Calculated properties

Q: What does DFT (PBEsol) give for the V$_\text{Au}$[0] defect (5-fold site) in Ga$_4$AgAu$_3$Sr$_2$ in P$\bar{4}$m2 (30-atom supercell, referenced to the pure elements)?
A: The defect formation energy is 1.7 eV.

Q: What does PET-OMAD-S (machine-learned potential) give for the Al$_\text{Pd}$[0] defect (12-fold site) in AlPd$_2$Pt in Fmmm (32-atom supercell, referenced to the pure elements)?
A: The defect formation energy is -1.3 eV.